Simulation summary

SrAt2·2H2O [C2/c]
functional: DFT-r2SCAN
ΔE<sub>f</sub>: -1.28 eV/atom

Y2AuAs [Cmcm]
functional: DFT-r2SCAN
ΔE<sub>f</sub>: -1.33 eV/atom